Simulation summary

formula, symmetry, system, theory, remark, calculated bandgap energy [eV]
intermetallic Ru5AuGa6(001), "Immm, no. 71", 12.7 Å thick film, optB88-vdW, -, 0.00
intermetallic ScAgZn2(110), "F-43m, no. 216", 6.8 Å thick film, HSE06, -, 0.00
CoPtNi3, R3m, -, HSE06, -, 0.00
YO, R-3m, -, HSE06, -, 0.00
NiYGeSi(001), "Cmcm, no. 63", 8.0 Å thick film, r2SCAN, -, 0.00
Ca3Ag2Zn, P4/mmm, "(110) surface, 10.2 Å film", PBEsol, -, 0.00
intermetallic Pd3Ag4(100), "Immm, no. 71", 5.6 Å thick film, HSE06, -, 0.00
Th2N2Se, P-3m1, "(11-20) surface, 8.0 Å film", mBEEF, -, 2.00
NaCoF3, Pnma, "(100) surface, 11.2 Å film", HISS, not the ground state, 6.05
intermetallic PtAu3(11-20), "P-6m2, no. 187", 5.6 Å thick film, HISS, -, 0.00
intermetallic Sc2RuNi, "Fm-3m, no. 225", -, HSE06, -, 0.00
ordered InP0.75As0.25(11-20), "R3m, no. 160", 4.2 Å thick film, PBEsol+D3(BJ), -, 1.82
Ti3Ga, -, "(111) film, about 9 Å thick", HSE06, -, 0.00
intermetallic NiAg2Zn5(100), "I4/mmm, no. 139", 8.0 Å thick film, GAM, -, 0.00
niobium germanide (Nb3Ge2), "P4/mbm, no. 127", "(100)-oriented surface, 3.4 Å thick film", HSE03, -, 0.00
Ca2PtO4, Pbam, "(100) surface, 8.6 Å film", HSE06, -, 1.45
barium cobalt silicide (BaCoSi2), -, "(100)-oriented film, thickness t ≈ 10 Å (ordered-cell indices)", HISS, -, 0.00
cobalt gallium germanide (Co2Ga2Ge), "P-3m1, no. 164", "(10-10)-oriented surface, 3.4 Å thick film", HISS+SOC, -, 0.00
gold silver antimonide (Au2Ag6Sb), -, "(010)-oriented film, thickness t ≈ 13 Å (ordered-cell indices)", HSE06, -, 0.00
ordered Mg0.5Cd0.5Te, "Pmc21, no. 26", -, r2SCAN+D4, -, 2.11
ScY5AsS5, "P1, no. 1", -, HSE06, -, 0.00
La2PdNiCu, P21/m, "(010) surface, 6.2 Å film", HSE06, -, 0.00
Heusler InAg2Y, -, -, LDA, -, 0.00
Cu2SnS3, Cmc21, "(100) surface, 17.0 Å film", HSE06, -, 1.08
GaIn2PSb2(11-20), "P3m1, no. 156", 8.7 Å thick film, HSE06, -, 1.41
scandium bismuth telluride (Sc2BiTe), "R-3m, no. 166", "(11-20)-oriented surface, 6.2 Å thick film", PBEsol, -, 0.00
Sn6Se4S, "C2, no. 5", -, HSE06, -, 0.00
calcium tungsten nitride (Ca2W2N5), "C2/m, no. 12", "(001)-oriented surface, 22.8 Å thick film", HSE06, -, 0.00
hafnium cobalt germanide (HfCoGe2), "P4/nmm, no. 129", "(100)-oriented surface, 11.3 Å thick film", r2SCAN, -, 0.00
intermetallic Hf2Pd2Au, -, "(001)-oriented film, approximately 10 Å thick, indexed in the ordered unit cell, with Ni on the outermost Au sites", HSE06, -, 0.00
ordered In0.25Ga0.75VO4, "C2, no. 5", -, B1WC, -, 2.91
intermetallic MnFe2Co3Ni4, "Pmm2, no. 25", -, PBEsol+DMFT, -, 0.00